Computed values

Within r2SCAN, tetragonal NaNiGa2Ge (space group I4mm, no. 107) is found to have a crystal density of 5.58 g/cm³, an E_coh per atom of 3.23 eV per atom and a Fermi-level density of states of 0.421 per eV per atom.
orthorhombic Ba3Nb8HO13 (space group Cmmm, no. 65) was studied in r2SCAN, where its volume equals 13.4 Å3/atom.
Within r2SCAN+U, neutral Va_V in monoclinic LiMg4AlV4O10 (space group C2/m, no. 12) is found to have a change in total supercell magnetisation on introducing a vacancy of 5 μB.
monoclinic ordered BiSbTe0.5Se2.5 (space group P2/m, no. 10) was studied in r2SCAN+rVV10, where its incompressibility equals 34 GPa.
Within r2SCAN, hexagonal Hf18Si11N22 (space group P-62m, no. 189) is found to have a shear modulus G of 98 GPa and a Young's modulus of 249 GPa.
Within r2SCAN, rhombohedral Nb4Fe5Si3 (space group R-3m, no. 166) is found to have a maximum local magnetic moment of 2.27 μB, a saturation magnetization of 0.00 T, a Fermi-level spin polarization magnitude of 0.00 % and a FM stabilisation energy against the most favourable competing order of -43.2 meV per magnetic atom.
Within the study of a defect (r2SCAN, against HSE06's band edges), interstitial H in HgTe (space group P3221) is found to have a ΔH_f of the defect at E_F = E_VBM + E_g/2 in its most favorable growth limit of 1.48 eV.
orthorhombic MnFeB2 (space group Pmc21, no. 26) was studied in r2SCAN, where its crystal density equals 6.61 g/cm³, its signed distance to the hull of all other phases (positive above) equals 18 meV atom⁻¹, its E_coh per atom equals 5.44 eV per atom and its Fermi-level density of states equals 0.46 per eV per atom.
monoclinic ordered GeSe0.75S0.25 (space group Pm, no. 6) was studied in r2SCAN+D4, where its crystal density equals 4.99 g/cm³ and its signed distance to the hull of all other phases (positive above) equals 22 meV atom⁻¹.
Within r2SCAN, hexagonal NaZr2N3 (space group P63/mmc, no. 194) is found to have a total magnetic moment per atom of 0.00 μB per atom.
Ca2NiIrO6 (space group P21/c) was studied in r2SCAN+U, where its volume equals 11.3 Å3/atom.
cubic Ti13Nb3N16 (space group Pm-3m, no. 221) was studied in r2SCAN, where its shear modulus G equals 187 GPa and its Young's modulus equals 464 GPa.